freestanding HfO2 membrane with (101) faces and 6 cation layers, derived from the tetragonal P42/nmc polymorph, indexed on a 3.6 × 3.6 × 5.2 Å cell, with 2 H2O taken up on each face, doped with 1 Si for Hf per 45 Å² cell, dopants in the second cation layer at the face with the lower vacuum level before doping
functional: r²SCAN+rVV10
remark: not checked against measurements
reaction energy for Si doping from alpha-cristobalite, expelling monoclinic-phase HfO2: 0.418 eV per Si